DFT results

NiCu$_{2}$SiS$_{3}$Te in Cm
functional: HSE06 hybrid DFT
maximum local spin moment: 1.527 μB